Calculated properties

PbPdPt2O6 [Cmmm, No. 65] was studied in r2SCAN+rVV10, where its cell volume per atom equals 12 Å³ per atom.
ordered ZnSe0.5Te0.5 [P-4m2, No. 115] (+1.5% uniaxial strain along [001], other dimensions held) was studied in DFT (r2SCAN), where its strain energy equals 1.318 meV per atom and its uniaxial stress (+ tensile, − compressive) equals 1.157 GPa.
Within DFT (PBEsol), TiNbMo3 [R3m] (remark: without LO-TO splitting) is found to have a highest phonon wavenumber at q = 0 (without LO–TO splitting) of 271 1/cm.
Within DFT (r2SCAN), La2Ni2O3N [Fmmm] is found to have a cell volume per atom of 13 Å³ per atom.
Within MS2, CaMn2As2 [P-3m1] (+2% biaxial strain in the (0001) plane) (remark: not the ground state; doubtful: the run may have ended in a false, metastable or unconverged electronic or spin state) is found to have a D(E) averaged from about 0.2 eV below to about 0.2 eV above EF of 1.022 states/eV per atom, a spin polarisation near the Fermi level of -18.60 % and a largest on-site spin moment of 2.073 μB.
Within DFT-LDA, MgRu2Al3 [P4/mmm] is found to have a heat of formation of -0.5 eV/atom.
Within DFT (r2SCAN), CaCoMnGe2 [I-4m2, No. 119] (+1.5% biaxial strain in the (001) plane) is found to have a D(E) averaged from about 0.2 eV below to about 0.2 eV above EF of 0.687 states/eV per atom, a spin polarisation near the Fermi level of -27.74 %, a largest on-site spin moment of 3.636 μB, a strain energy of 8.373 meV per atom and an average of the two in-plane principal stresses (tension taken as positive) of 3.015 GPa.
Rh2CdIn3 [Fmmm, No. 69] was studied in DFT (r2SCAN), where its D(E) averaged from about 0.2 eV below to about 0.2 eV above EF equals 0.450 states/eV per atom.
Al3PAsSb [C2221, No. 20] (at 4.5 GPa) was studied in BEEF-vdW, where its cell volume per atom equals 23 Å³ per atom.
CsNa2Bi [Fm-3m, No. 225] (on the lattice of CsNa2Sb) was studied in PBE0-1/3, where its calculated energy gap equals 1.7 eV.
Cu2InScO4 [P2/m] was studied in DFT (r2SCAN) (remark: without LO-TO splitting), where its highest phonon wavenumber at q = 0 (without LO–TO splitting) equals 681 1/cm.
Within M11-L, Cu2CrS4 [I-42m, No. 121] (at 4 GPa) is found to have a calculated lowest direct bandgap of 0.826 eV.
Within HSE03, ordered PtSi0.5Ge1.5 [P3m1, No. 156] (on the lattice of Sn2SiGe3) is found to have a calculated energy gap of 0.0 eV.
Within r2SCAN+SOC, ZrCuInAl [Pmmm, No. 47] is found to have a D(E) averaged from about 0.2 eV below to about 0.2 eV above EF of 0.333 states/eV per atom and an avg. Fermi velocity vF of 6.153 10⁵ m/s.
Sc2Au2CdCu [I4/mmm] was studied in DFT (r2SCAN), where its frequency of the lowest Γ-point optical mode (negative values denote imaginary frequencies) equals 35.93 1/cm.
Cu3AsSe4 [I-42m, No. 121] (+4.5% shear strain between [110] and [001]) was studied in hybrid DFT (HSE06) (remark: doubtful), where its calculated lowest direct bandgap equals 0.340 eV. As measured, unstrained Cu3AsSe4 (I-42m) has a band gap of 0.88 eV (298 K).